{"formula": "InGaZnO₄ in a low-density amorphous state at 5.53 g/cm³", "case": "O atom (bonded to 1 In and 3 Zn; 3.90 Å from the defect) at an O vacancy (charge 0; the missing O was bonded to 1 Ga and 3 Zn; nearest metals Zn at 1.7 Å, Ga at 1.8 Å, Zn at 2.2 Å, Zn at 3.3 Å and Zn at 3.5 Å)", "xc": "HSE06 on r²SCAN geometries", "remark": "such values missed their lab check; a learned potential made the glass; the sign means little, as η is near 1", "C_Q (e²qQ/h) of ¹⁷O [MHz]": -3.65}
{"formula": "amorphous phase of In-Ga-Zn-O with 1:3:2 cation stoichiometry", "case": "O atom (neighbours Ga at 1.85 Å (which has 4 O), Zn at 1.90 Å (4 O), Ga at 2.09 Å (5 O); 3.48 Å from the defect) at an O vacancy (charge +2; the missing O was bonded to 3 Ga; nearest metals Ga at 1.7 Å, Ga at 1.9 Å, Zn at 3.1 Å, Zn at 3.3 Å and Ga at 3.4 Å)", "xc": "LAK on r²SCAN geometries", "remark": "such values missed their lab check; a learned potential made the glass; includes a lasting rearrangement of the glass", "C_Q (e²qQ/h) of ¹⁷O [MHz]": 3.85, "EFG asymmetry parameter η": 0.23}